SiHMe3 adsorbed on amorphous SiO2 with 4.1 OH per nm², coverage 0.69 per nm², intact | rev-vdW-DF2//r²SCAN+rVV10 (remark: the same calculation in r2SCAN+rVV10 missed its lab check; one small patch, and a learned potential made the glass; the surface is metastable, as it has a lower form) | binding energy to the surface (negative if bound): -0.63 eV
gaseous LaI2(OH), name: hydroxodiiodolanthanum | binary-encounter-Bethe (BEB) theory on Hartree-Fock orbitals with an ωB97M-V threshold (remark: not checked against measurements; Hartree-Fock's electronic state may differ from DFT's) | Maxwellian electron-impact ionization rate coefficient at T_e = 2 eV: 1e-15 m³/s | Maxwellian electron-impact ionization rate coefficient at T_e = 3 eV: 7.2e-15 m³/s | Maxwellian electron-impact ionization rate coefficient at T_e = 5 eV: 3.8e-14 m³/s | Maxwellian electron-impact ionization rate coefficient at T_e = 10 eV: 1.6e-13 m³/s
bare (-111) surface of the monoclinic polymorph of HfO2, ordered monolayer of the alcohol C18H38O (R-OH → RO* + H*, R = octadecyl, H* on a surface anion), 4.58 molecules per nm², 2 per cell | rev-vdW-DF2 (remark: this kind of calculation missed its lab check; such tilts were far too large; protons moved, so the layer isn't quite the equation's product) | average cant angle of the tails, measured from the surface normal: 41 degrees
layered h-AlN (constrained flat) doped with 8.33 cat.% Hf and with C on 8.33% of the anion sites, stress-free, one quasi-random Al44Hf4C4N44 cell | LDA (remark: not checked against measurements) | relative energy (wurtzite phase = 0): 150.9 meV per formula unit
bare Ru(0001), tricarbonyl(1,3-cyclohexadiene)ruthenium adsorbed on a full inhibitor layer of bis(dimethylamino)dimethylsilane (bound by SiMe2(NMe2)2 → SiC6H17N2* + ½ H2; 1.9 per nm²), less one molecule per cell,, 1.57 nm² cell | rev-vdW-DF2//r²SCAN+rVV10 (remark: not checked against measurements) | adsorption energy of the intact molecule, negative when bound: -3.21 eV
pair of neutral Sc and W atoms in vacuum, lowest electronic state found, head-on collision, by centre-of-mass energy | scalar-relativistic CCSD(T) (remark: not checked against measurements; lacks spin-orbit coupling, which matters here; less sure, as one determinant describes the pair poorly) | r_min(E = 1 eV): 1.743 Å | r_min(E = 3 eV): 1.657 Å
the aqueous reaction SiF(NHSiH3)3 + H2O2 → SiH3(NH2) + SiF(OOH)(NHSiH3)2, undissociated molecules at 1 mol/L in pure water, no explicit solvent | LC-ωPBE-D3(BJ)/SMD//B3LYP-D4 (remark: checked against only a few measurements) | change in Gibbs energy on reaction at 25 °C: -0.8 kJ mol⁻¹
a 3-atom W cluster on bare TiN(111), ending in Ti, lowest form found, unreacted with the surface | r²SCAN+rVV10 (remark: this method missed its lab check; the program warned about an electronic state; the slab's magnetism may be an artefact) | −E_form per atom of the adsorbed cluster, relative to isolated adatoms (positive = stable): 1.07 eV | adatom detachment energy (one atom, final state an isolated adatom): 1.58 eV
pair of neutral Ne and Xe atoms in vacuum, lowest electronic state found, head-on collision, by centre-of-mass energy | scalar-relativistic ωB97M-V (remark: the same calculation in r2SCAN missed its lab check on noble gases' repulsion below 80 eV) | r_min(E = 1000 eV): 0.509 Å | r_min(E = 3000 eV): 0.3377 Å
hydroxylated α-Al2O3(0001) surface with 15.3 bridging OH groups per nm², band of the O-H stretch of OH bonded to two Al (the lower in wavenumber of 2 such; one mode per cell) at the reacting site before the step O-H* + SiMe3Cl → O-SiMe3* + HCl, 1.4 nm² cell | rev-vdW-DF2 (remark: such values missed their lab check in r2SCAN+rVV10) | harmonic frequency: 3672 1/cm
SiH2Cl2 on hydroxylated monoclinic ZrO2(-111) with 4.5 bridging OH per nm², coverage 0.75 per nm², reacted: split into SiH2 (on O) and 2 × Cl (on Zr), 2 Si-Cl bonds opened | r²SCAN+rVV10 (remark: not checked against measurements; other products may be lower) | reactive adsorption energy relative to the gas-phase molecule (negative = exothermic): -1.94 eV
gas-phase dissociative ionization e⁻ + ZrCl4(PMe3) → ZrCl4⁺ + PMe3 + 2 e⁻ | B2GP-PLYP-D3(BJ)//ωB97X-D3(BJ) (remark: not checked against measurements) | thermodynamic threshold energy at 0 K: 12.47 eV
bixbyite In2O3 (Ia-3), Ti on In's site next to a vacancy of In, charge -1, spin 1/2, on the In site with 6 O at a mean 2.18 Å and the In site with 6 O at a mean 2.19 Å, about C1 symmetry, nucleus: In with 6 O at 2.16 to 2.20 Å, 2.2 Å from the atom with the most spin | DD-PBE0 on HSE06 geometries (remark: this charge is never the stable one; the isotropic part lacks core polarization) | Fermi contact hyperfine parameter a of ¹¹⁵In: -158 MHz | b(¹¹⁵In) (A∥ = a + 2b): -0.74 MHz
amorphous InGaZnO4 (cooled at 270 K/ps), O atom (bonded to 2 In and 1 Ga; 3.93 Å from the defect) at an O vacancy holding one H (charge +1; as H on metal; the missing O was bonded to 1 In and 3 Zn; nearest metals Zn at 1.9 Å, Zn at 1.9 Å, Zn at 2.3 Å, In at 2.4 Å and Ga at 3.6 Å) | HSE06 on r²SCAN geometries (remark: such values missed their lab check; a learned potential made the glass) | ¹⁷O QCC (C_Q): 5.24 MHz
gaseous TaEtCl4⁺, doublet, cation of: tetrachloro(ethyl)tantalum | ωB97X-D3(BJ) | zero-point energy E_ZP: 1.881 eV
amorphous phase of In-Ga-Zn-O with 1:3:2 cation stoichiometry, Zn atom (bonded to 5 O; 3.94 Å from the defect) at an O vacancy holding one H (charge +1; as H on metal; the missing O was bonded to 3 Ga; nearest metals Ga at 1.7 Å, Ga at 1.9 Å, Ga at 2.0 Å, Zn at 3.5 Å and Zn at 3.5 Å) | r2SCAN (remark: not checked against measurements; a learned potential made the glass; without the cell's charged background, about 0.2 eV higher per unit of positive charge; with the core hole its sign may differ) | initial-state Zn 1s core-level shift (CLS) from the mean Zn binding energy in the defect-free film: -0.33 eV | initial-state chemical shift of the Zn 1s XPS binding energy from the same atom's defect-free value: -0.05 eV
C11b WSi2 (-3 0 -1)/(5 -3 4) 45° asymmetric grain boundary | r2SCAN | area-normalised excess volume: 0.37 Å | nearest-neighbour Si–Si spacing (minimum): 2.28 Å | minimum Si-W distance: 2.35 Å | nearest-neighbour W–W spacing (minimum): 3.01 Å
S substituting for Ni at the Σ9 (221)[1-10] symmetric tilt grain boundary in CsCl-type NiAl, substituting for Ni 2.7 Å from the boundary plane, one solute atom per 0.74 nm² | r2SCAN (remark: not checked against measurements) | impurity segregation energy with respect to a substitutional lattice site in bulk NiAl (negative if bound): -0.92 eV
MoOCl3 on B/Mo(110) at an B precoverage of 23.2 atoms/nm², 1.12 nm² cell | rev-vdW-DF2 (remark: this method missed its lab check on clean surfaces; an adsorbed state may be short-lived; it may split as it lands) | change in adsorption energy relative to the clean surface (positive = weaker binding): 1.96 eV
CaCu4In (F-43m, no. 216) | LAK (remark: not checked against measurements) | A_FS (sum of spin-up and spin-down): 25.6 Å⁻² | Fermi velocity averaged over the Fermi surface: 6.16 ×10⁵ m/s | N(E_F): 0.472 states/(eV atom)
beta-gallium(III) oxide (C2/m, no. 12), diffusion of interstitial hydrogen, path: the lowest for long-range travel along one line, charge +1 | PBEsol (remark: not checked against measurements) | diffusion barrier: 0.31 eV | activation volume for migration (positive when the barrier increases with pressure): -2.5 Å3 | strain derivative of the migration barrier for biaxial strain in the (001) plane (tensile positive): 14 meV/% | strain derivative of the migration barrier for uniaxial stress along [100] (tensile strain positive): 4 meV/%
amorphous ZrF4 (a-ZrF4), reaction Zr(hfac)* + 3 F* → Zr vacancy + ZrF3(hfac)(g) at a top Zr atom (originally bonded to 6 F), 1.39 nm² cell | ωB97M-V//r²SCAN+rVV10 (remark: not checked against measurements; one site of one small amorphous model) | etch product desorption energy: 3.16 eV
EtCpH adsorbed on Si-terminated NiSi2(111), EtCpH: 1-ethylcyclopentadiene | rev-vdW-DF2 (remark: this method missed its lab check on binding energies) | ΔG_ads (harmonic approximation, 200 °C, 10 Pa): 0.01 eV | ΔG_ads (harmonic approximation, 300 °C, 10 Pa): 0.31 eV | ΔG_ads (harmonic approximation, 400 °C, 10 Pa): 0.60 eV
AlN(10-10), with one F on each top Al and one H on each top N, after adsorbing 6.5 HF per nm², 0.93 nm² cell | r²SCAN+rVV10 (remark: a rebuilt layer, which a real surface needn't reach) | mean net atomic charge (Bader) before modification, surface N that gains 1 added H neighbours: -2.49 e | Q_Bader (mean, after modification) of surface N bonded to 1 added H: -2.07 e | d_bb(N–Al), mean over intact back bonds, before modification, surface N bonded to 1 added H: 1.881 Å | mean interatomic distance along intact N–Al back bonds in the modified surface, for surface N binding 1 added H: 1.899 Å